Calculated properties

Calculations on a Zn atom (bonded to 4 O; 3.81 Å from the defect) at an O vacancy holding two H (charge +2; as one H on metal and a hydroxyl; the missing O was bonded to 1 In, 1 Ga and 2 Zn; nearest metals Ga at 1.7 Å, Zn at 2.1 Å, Zn at 2.3 Å, In at 2.8 Å and Ga at 3.5 Å) in a-InGaZnO (In:Ga:Zn = 1:3:2) with HSE06 on r2SCAN geometries (remark: such values missed their lab check; a learned potential made the glass) yield a ⁶⁷Zn NMR quadrupolar coupling parameter C_Q of 27.0 MHz.
With HSE06 on r2SCAN geometries, we obtain for an In atom (bonded to 6 O; 3.99 Å from the defect) at an O vacancy holding one H (charge +1; as H on metal; the missing O was bonded to 3 In; nearest metals In at 2.1 Å, In at 2.1 Å, In at 2.1 Å, Ga at 3.5 Å and In at 3.8 Å) in amorphous In-Ga-Zn oxide (In:Ga:Zn = 3:1:1) (remark: such values missed their lab check, which had only other elements; a learned potential made the glass) a ¹¹⁵In quadrupolar coupling constant C_Q of -221 MHz.
Calculations on the gas-phase dissociative ionization e⁻ + C2H3Cl → CHClCH⁺ (rearranged) + H + 2 e⁻ (parent molecule: chloroethylene) with B2GP-PLYP-D3(BJ)//ωB97X-D3(BJ) (remark: this method's mean absolute error is over its lab check's limit) yield a thermodynamic energy threshold E_thr at 0 K of 12.66 eV.
Calculations on an N atom (bonded to H and 2 C, and to Si of the surface) of intact adsorbed HNMe2 on F/Si(100)-(2×1) (1 ML, one F per dimer atom) (at a coverage of 0.85/nm²) with r2SCAN ΔSCF on r2SCAN+rVV10 geometries yield a N 1s core-level binding energy (CLBE, from the surface's pre-adsorption vacuum level, aligned to one measured peak) of 406.40 eV.
Calculations on the Σ19 (32-50) twin boundary in WC-type MoP with RPBE (remark: not checked against measurements) yield an interfacial energy of the grain boundary of 1.092 J/m2.
Calculations on CH₃CHNHCH₃ adsorbed on the Ru (0001) facet with rev-vdW-DF2 yield a shortest adsorbate-to-substrate C–Ru bond distance of 2.17 angstrom, a shortest adsorbate-to-substrate H–Ru bond distance of 1.98 angstrom, a shortest adsorbate-to-substrate N–Ru bond distance of 2.17 angstrom, a C–C bond distance in the adsorbate of 1.53 angstrom, a length of the C–H bond in the adsorbed state of 1.16 angstrom and a max. C-N bond length (adsorbate) of 1.49 angstrom.
With rev-vdW-DF2, we obtain for a single silver solute atom on a substitutional site 2.4 Å below the (111) surface of aluminum a signed vertical distance of Ag above the clean slab's top atoms of -2.32 angstrom, a deviation of the silver atom from the regular lattice position of 0.07 angstrom, an Ag–Al NN distance of 2.85 angstrom, a Bader charge on Ag of -1.03 e and a maximum relaxation distance of any host atom of 0.11 angstrom.
Calculations on Ca1 Pt1 Si1 (P2₁/c) (structure optimized with r2SCAN, axes chosen so that c > a > b) with GGA-PBEsol yield a ρλ (constant λ, from direction-averaged σ) of 34.5 ×10⁻¹⁶ Ω m².